Calculated properties

With DFT (r2SCAN), we obtain for the Σ83 (119)[1-10] symmetric tilt grain boundary in rock-salt MgO a nearest-neighbour Mg–Mg distance of 2.74 Å, a closest Mg-O distance of 1.80 Å and a nearest-neighbour O–O distance of 2.83 Å.